At the transition-state theory with Eckart tunneling on PW6B95-D3(BJ)//ωB97X-D3(BJ) level, the vapor-phase ligand metathesis of TiBr₄ with TiCl₄ giving TiBr₃Cl and TiBrCl₃ (remark: not checked against measurements) shows a log₁₀ of the rate coefficient in cm³ molecule⁻¹ s⁻¹ at 100 °C in the high-pressure limit of -15.6, a log₁₀ of the rate coefficient in cm³ molecule⁻¹ s⁻¹ at 200 °C in the high-pressure limit of -15.5, a log₁₀ of the rate coefficient in cm³ molecule⁻¹ s⁻¹ at 300 °C in the high-pressure limit of -15.4 and a log₁₀ of the rate coefficient in cm³ molecule⁻¹ s⁻¹ at 400 °C in the high-pressure limit of -15.3.

At the rev-vdW-DF2 level, the band of the Mo-O stretch of O bonded to Ge and Mo (one mode per cell) at the reacting site before the step MoO2Cl* → MoO2* + Cl* (earlier: MoO2Cl2 dissociates at its bond to Cl) on bare Ge(100), with buckled dimers (p(2×2)) (1.3 nm² cell) shows a wave number (harmonic) of 668 cm⁻¹.

At the rev-vdW-DF2 level, ZrCl₄ on H-covered Co(0001) (θ_H = 1 ML, fcc hollows) (coverage 1.19 per nm², intact) (remark: not checked against measurements) shows an E_ads (negative for stable adsorption) of -0.41 eV.

According to rev-vdW-DF2 with spin-orbit coupling, 6-layer MoS₂ in AbA CaC BcB CaC AbA BcB stacking (sites lettered from the bottom, anions in capitals) (remark: not checked against measurements) has a difference in mean electrostatic potential at the atomic sites (layer 2 minus layer 1, counted from the bottom) of 71.5 mV, a difference in mean electrostatic potential at the atomic sites (layer 3 minus layer 2, counted from the bottom) of 62.3 mV, a difference in mean electrostatic potential at the atomic sites (layer 4 minus layer 3, counted from the bottom) of -62.2 mV, a difference in mean electrostatic potential at the atomic sites (layer 5 minus layer 4, counted from the bottom) of -63.5 mV and a difference in mean electrostatic potential at the atomic sites (layer 6 minus layer 5, counted from the bottom) of -71.5 mV.

At the RPBE level, C diffusion along the Σ11 (332)[1-10] symmetric tilt grain boundary in bcc Mo (remark: the same calculation in r2SCAN missed its lab check) shows a C_i migration barrier, [1-10] direction of 2.03 eV and a C_i migration barrier, [11-3] direction of 1.18 eV.

At the rev-vdW-DF2 level, Ir(acac)3* → Ir(CH₃C(O)CC(CH₃)O)(acac)2* + H* on O-modified Ir(211) (O coverage 5.5 nm⁻²) (1.82 nm² cell, acac: acetylacetonate) (remark: this method missed its lab check on clean surfaces' barriers; the layer rearranges into a higher form than its reference, and a lower one may exist; the search may have missed a lower arrangement of the layer) shows an activation energy (E_a) relative to the adsorbed reactant state of 1.19 eV and a change in transition-state energy from the clean surface, with both energies relative to the gas of 1.68 eV.

According to DFT-r2SCAN, In2O3 (Ia-3) with Se on 3.12% of the In sites (9.5×10²⁰ cm⁻³) (periodic array of neutral dopants, site beside 6 O, at the undoped r2SCAN lattice, lowest competing form, site symmetry 2) (remark: not checked against measurements) has a ΔE with respect to the energetically preferred structure of site symmetry 1 of 0.26 eV, a mean radius R_1 of the first coordination shell of Se of 2.129 Å, a smallest first-neighbour distance around selenium of 1.816 Å, a d_max(Se–NN) of 2.356 Å and a deviation of the selenium position from the ideal site of 0.14 Å.

At the r²SCAN+rVV10 level, Pca2₁ HfO₂ with 6.25% Ca on cation sites, compensated by vacancies on 3.12% of O sites ((111) film at -2% biaxial strain, one quasi-random Hf30Ca2O62 cell, uniform polarization reversal with oxygen crossing the cation planes, through Pbcm) (remark: not checked against measurements) shows a polarization switching barrier of 140.1 meV per formula unit, an energy of the polarization-reversed state with respect to the starting state, for a fixed dopant arrangement of 0.9 meV per formula unit, a P_sp (half the switching charge along c) of 63.6 μC/cm² and a spontaneous polarisation normal to the film surface, P_s,⊥ of 37.8 μC/cm².

At the DFT-PBEsol level, the Al₂Te₃ analogue of monolayer α-In₂Se₃ (relaxed from a polar start, fourfold metal below and sixfold above) (remark: not checked against measurements) shows a calculated E_g of 0.84 eV.

At the r²SCAN on HSE06 geometries level, a Co substitutional on La in hexagonal lanthanum oxide (charge +2, spin 3, about Cs symmetry, nucleus: O with 1 Co at 1.79 Å and 3 La at 2.61 to 2.77 Å, 1.79 Å from the atom with the most spin) (remark: a lower, rearranged state exists) shows a ¹⁷O quadrupole coupling constant of 1.96 MHz and a ∫(ρ↑ − ρ↓) dV over the atom's Voronoi cell of 0.462 electrons.

According to transition-state theory on HSE06-D3(BJ)//r²SCAN+rVV10 with a CCSD(T) cluster correction, the etch step (*O)3Si(OH) + HF(g) → (*O)2SiF(OH) + *OH (HF breaking the Si-O back bond) on α-quartz SiO2(10-10) with 7.6 vicinal silanols per nm² (1.31 nm² cell) (remark: r2SCAN+rVV10 missed its lab check on barriers) has a log10 of the rate of passage through the TS in s⁻¹ per free site from the gas-phase reactant at 1 Torr and 25 °C of -24.5, a log10 of the rate of passage through the TS in s⁻¹ per free site from the gas-phase reactant at 1 Torr and 250 °C of -13.1, a log10 of the rate of passage through the TS in s⁻¹ per free site from the gas-phase reactant at 1 Torr and 600 °C of -6.9, a log10(k/s⁻¹) for barrier crossing from the adsorbed state at 25 °C of -24.2, a log10(k/s⁻¹) for barrier crossing from the adsorbed state at 250 °C of -8.5 and a log10(k/s⁻¹) for barrier crossing from the adsorbed state at 600 °C of -0.2.

At the HSE06 (relaxed in HSE06) level, interstitial H in amorphous In-Ga-Zn oxide (In:Ga:Zn = 2:1:3) (162-atom sample no. 5, Fermi level at the conduction band minimum, against ½H2) (remark: a learned potential made the glass; the activation energy is too high, to judge by measurements) shows an E_f + E_m (lowest formation energy, long-range migration barrier), q = +1 of 0.24 eV.